Simulation summary

- Nb(OEt)5 adsorbed on α-cristobalite SiO2(101) with 4.9 single silanols per nm², coverage 0.61 per nm², intact: ωB97M-V//r²SCAN+rVV10 (remark: the same calculation in r2SCAN+rVV10 missed its lab check; counts from the monomer, though the vapour can be largely dimers) adsorption energy (negative if bound) -1.57 eV